Calculated properties

| Crystal | Symmetry | Theory | Remark | ΔHf [eV atom⁻¹] |
|---|---|---|---|---|
| orthorhombic ordered Cd₀.₂₅Zn₀.₇₅Te₀.₅S₀.₅ | No. 38 | DFT (LDA) | doubtful: it includes the strain energy of another functional's geometry | -0.53 |
| monoclinic Al₄Ni₃Nb | No. 6 | DFT-PBEsol | - | -0.43 |
| rhombohedral InB₄N₂As₃ | No. 160 | DFT (LDA) | doubtful: it includes the strain energy of another functional's geometry | -0.08 |
| Mo3TaSe6Te2 | P2/m | rev-vdW-DF2 | doubtful: it includes the strain energy of another functional's geometry | -0.41 |
| orthorhombic AlSe (aluminium monoselenide) | No. 58 | DFT (r2SCAN) | - | -0.77 |
| tetragonal AgPtCd₂ | No. 123 | DFT-PBEsol | - | -0.19 |
| tetragonal Pt₂Hf | No. 139 | DFT-PBEsol | - | -1.01 |
| Al3N2As | P63mc | PET-OMAD-S (machine-learned potential) | - | -0.79 |
| triclinic InB₄PSbAs₃ | No. 1 | RPA@r2SCAN | - | 0.05 |
| rhombohedral InB₃N₃As | No. 160 | optB88-vdW | - | -0.22 |
| tetragonal CaAuAgGeTe₄ | No. 82 | DFT-PBEsol | - | -0.30 |
| cubic Ta₂Mg₂O₇ | No. 227 | SevenNet-l3i5 (machine-learned potential) | - | -2.68 |
| rhombohedral AlPtCaBa | No. 160 | SCAN | doubtful: it includes the strain energy of another functional's geometry | -0.77 |
| monoclinic Bi₄As₂Se₃O | No. 8 | DFT (LDA) | doubtful: it includes the strain energy of another functional's geometry | -0.31 |
| SrCaPdGa | Amm2 | DFT (r2SCAN) | - | -0.59 |
| Ag4InBi3Sb4 | Pm | AM05 | - | 0.07 |
| monoclinic ordered CaAl₁.₅In₀.₅O₄ | No. 6 | DFT (r2SCAN) | - | -2.99 |
| monoclinic ordered Mo₀.₅W₀.₅S₃ | No. 12 | DFT (r2SCAN) | - | -0.35 |
| tetragonal HgLi₂Br₄ | No. 111 | DFT-PBEsol | - | -1.19 |
| orthorhombic cadmium diphosphide | - | DFT (r2SCAN) | - | -0.20 |
| tetragonal PdMo₄Si₅ | No. 123 | DFT-PBEsol | - | -0.26 |
| tetragonal GaZn₂LiO₄ | No. 121 | DFT (r2SCAN) | - | -1.94 |
| BaHgPH | P4/nmm | DFT (r2SCAN) | - | -0.52 |
| monoclinic SnIn₃Sr₂ | No. 8 | BEEF-vdW | - | -0.44 |
| tetragonal AuRbS₂ | No. 127 | PET-MAD-S 1.6+D3(BJ) (machine-learned potential) | - | -0.77 |
| trigonal YCsTe₂ | No. 164 | AM05 | - | -1.36 |
| trigonal KBiS₂ (potassium bismuth disulfide) | No. 164 | hybrid DFT (HSE06) | - | -0.78 |
| hexagonal BaLiSb | No. 194 | PET-OMat-S (machine-learned potential) | - | -0.94 |
| orthorhombic VTi₃CN | No. 44 | r2SCAN+SOC | doubtful: it includes the strain energy of another functional's geometry | -1.01 |
| tetragonal Au₃Ti₂Mg | No. 123 | DFT (r2SCAN) | - | -0.49 |
| rhombohedral Cu₂RuCa | No. 160 | DFT-PBEsol | - | 0.22 |
| hexagonal ordered Hf₂In₀.₅Ga₀.₅N | No. 187 | r2SCAN+D3(BJ) | - | -1.22 |